Q: What does SCAN+rVV10 give for Ba2IrZnO6 (Fm-3m) (remark: not the ground state)?
A: The calculated bandgap energy is 0.43 eV.

Q: What does HSE12 give for Pt₅Au (P4/mmm, No. 123) (-1.2% biaxial strain parallel to (001))?
A: The calculated bandgap energy is 0.00 eV.

Task: estimate the HSE06 hybrid DFT result for ordered AlSnSe₀.₅S₁.₅ (Fmm2, No. 42).
Answer: calculated bandgap energy 0.00 eV

Q: What does r2SCAN meta-GGA give for Fe₅Ge (Cmmm, No. 65)?
A: The calculated bandgap energy is 0.00 eV.

Q: What does r2SCAN meta-GGA give for KYIn2I6 (R3)?
A: The calculated bandgap energy is 2.82 eV.

Task: estimate the rSCAN result for CdYAuGa (F-43m).
Answer: calculated bandgap energy 0.00 eV

Task: estimate the DD-r2SCANH result for CsRbSn₂O₃ (R-3m, No. 166) (P = 3 GPa).
Answer: calculated bandgap energy 2.11 eV

Q: What does r2SCAN+SOC give for SrAlGa₄ (P6/mmm, No. 191) (in the SrMgGa₄ lattice)?
A: The calculated bandgap energy is 0.00 eV.

Q: What does GW (G0W0 from r2SCAN) give for B₇NAs₆ (R3, No. 146)?
A: The calculated bandgap energy is 2.32 eV.

Q: What does HSE06 hybrid DFT give for MgZrTeO₆ (P312, No. 149) (+3% (11-20) biaxial strain, out-of-plane dimension fixed)?
A: The calculated bandgap energy is 4.13 eV.

Q: What does HISS+SOC give for GaAl₄N₂P₃ (I-4m2, No. 119)?
A: The calculated bandgap energy is 0.96 eV.

Task: estimate the HISS+SOC result for Ba₂SrCd₂ (P-3m1, No. 164).
Answer: calculated bandgap energy 0.00 eV

Q: What does HSE06 hybrid DFT give for La3YSc4Sb4 (I4mm) (+1.8% shear strain between [001] and [100])?
A: The calculated bandgap energy is 0.00 eV.

Task: estimate the GGA-PBEsol result for SrPdZn₂ (R3m, No. 160).
Answer: calculated bandgap energy 0.00 eV

Task: estimate the GGA-PBEsol result for V2GaC (P63/mmc) (+1.2% uniaxial strain along [11-20]).
Answer: calculated bandgap energy 0.00 eV

Q: What does HSE06 hybrid DFT give for TiNb₂Ni₂Ru (I4/mmm, No. 139)?
A: The calculated bandgap energy is 0.00 eV.